We ran SevenNet-0 (machine-learned potential) on yttrium fluoroselenide (YSeF) in P4/nmm and found that its lowest optical-branch frequency at the BZ center (negative for an imaginary mode) is 85.01 cm-1.
We ran rMS-RPBEl on a (11-20)-oriented surface of As2BaHf in P63/mmc (10.0 Å film) and found that its density of states within about 0.2 eV of the Fermi energy is 0.205 states/eV per atom.
We ran rMS-RPBEl on Al_Nb^{×} (next to 1 C and 3 N) in AlC2N2Nb3 in P3m1 (32-atom cell, from the pure elements) (remark: doubtful: it includes the strain energy of another functional's geometry) and found that its defect formation energy is -1.04 eV.
When Co_Ni in CuNiSn6 in R-3 (1 in 4) is calculated with HSE12, the density of states within about 0.4 eV of the Fermi energy is 0.349 states/eV per atom.